With r²SCAN+rVV10 with HSE06 band edges, we obtain for As_S in BaS₂ (C2/c) a zero-phonon line for hole capture in charge state -1 of 1.52 eV, an E_rel (h⁺ capture at q = -1) of 0.49 eV, a mean phonon energy E_ph for capture of a hole by the -1 charge state of 23 meV, a lower bound to the Huang-Rhys S factor for hole capture at a centre in charge state -1 of 21.8, a classical hole capture barrier (q = -1) of 0.53 eV and an E_em (radiative h⁺ capture, initial charge -1) of 1.02 eV.
Calculations on the (100) surface of MgCd3O4 (P-43m) (ending in half a plane of Cd over 2 O) with DFT-r2SCAN yield a shift of the outer Cd atoms toward the vacuum, relative to the slab midplane of -0.70 Å.
With DFT-r2SCAN, we obtain for SnHgCu₂Se₂S₂ (C2) a formation energy per atom of -0.36 eV/atom.
Calculations on F_S in Ga₂S₃ (Imm2) (2a position with (x, y, z) = (0, 0, 0.24)) with r²SCAN with HSE06 band edges yield an unpaired-electron count n_unp at a net charge of +1 of 0.00, an unpaired-electron count n_unp at a net charge of 0 of 1, an unpaired-electron count n_unp at a net charge of -1 of 0.00 and an unpaired-electron count n_unp at a net charge of -3 of 0.00.
With DFT-HSE06, we obtain for Li migration by the interstitial mechanism in CdTe (F-43m) (zinc-blende, charge +1) a 3D migration energy barrier E_m of 0.30 eV.
With DFT-r2SCAN, we obtain for a (001)-oriented surface of Sr₃Li₄Si₂N₆ (C2/m) (top layer half a layer of Sr, then 2 Li) a shift of the outer Sr atoms toward the vacuum, relative to the slab midplane of -0.24 Å.
Calculations on a (111)-oriented surface of Sn₃Ce (Pm-3m) (top layer Sn3Ce, then Sn3Ce) with DFT-r2SCAN yield a scalar surface stress ½ Tr f (positive if tensile) of 0.5 N/m.
With DFT-HSE06, we obtain for the Ca_Y–Ca_Y complex in cubic Y₂O₃ (remark: shallow levels aren't counted) a most negative thermodynamically stable charge state of -2 e.
Calculations on a (010)-oriented surface of CdC₆O₄Cl₂·3H₂O (C2/c) (top layer 2 H, then half a layer of O₄H₄ and 2 Cl, from the bulk band edges) with r²SCAN+rVV10 yield a valence band maximum below the vacuum level of 5.48 eV.
Calculations on the N_O–V_O complex in wurtzite ZnO with DFT-HSE06 yield a binding energy E_b (isolated defects minus complex) for Fermi level in the middle of the gap of 0.96 eV, a binding energy E_b (isolated defects minus complex) for Fermi level at the conduction band minimum of 0.10 eV and a binding energy E_b (isolated defects minus complex) for neutral defects of 0.63 eV.
Calculations on Na migration by the vacancy mechanism in ZnS (F-43m) (zinc-blende, on Zn's site, paired with a vacancy of Zn, charge -3) with DFT-HSE06 (remark: The guest and the vacancy have formal charges of one sign, so they may repel, and be kept together only by the definition; In r2SCAN a form with the empty site further from the guest, or the host further rearranged, lies up to 0.3 eV below the lowest compact form; The r2SCAN search in 216 sites also met a path whose top is at only about 0.9 eV) yield a 3D migration energy barrier E_m of 1.31 eV and a highest transition-state energy among solute hops of 0.21 eV.
With DFT-HSE06, we obtain for the (102) surface of Cd4Te2SeS (I-42m) (ending in Cd4Te2SeS over Cd4Te2SeS, from the bulk band edges) an E_vac − E_CBM of 4.56 eV.
Calculations on the F_N–Si_Ga complex in wurtzite GaN (P6₃mc) with DFT-r2SCAN yield a metastable triple donor level (3+/2+) above E_v of 1.65 eV and a metastable double donor level (2+/1+) above E_v of 1.33 eV.
Calculations on P_Se in Ga₇Se₁₀ (R32) (18f (0.03, 0.47, 0.39)) with r²SCAN+rVV10 with HSE06 band edges yield an unpaired-electron count n_unp at a net charge of +1 of 0.00, an unpaired-electron count n_unp at a net charge of 0 of 1 and an unpaired-electron count n_unp at a net charge of -1 of 0.00.
With DFT-r2SCAN, we obtain for a disordered solid solution of CuGa₀.₅Rh₀.₅O₂ (R-3m) a volume per atom of 11.3 Å³/atom.
Calculations on V_Al in zinc-blende AlAs with DFT-HSE06 (remark: v_Al can rearrange into a lower defect) yield an acceptor level (0/1−) above E_v of 0.74 eV, an acceptor level (0/1−) below E_c of 1.35 eV, a double acceptor level (1−/2−) above E_v of 1.05 eV, a double acceptor level (1−/2−) below E_c of 1.04 eV, a triple acceptor level (2−/3−) above E_v of 1.38 eV and a triple acceptor level (2−/3−) below E_c of 0.72 eV.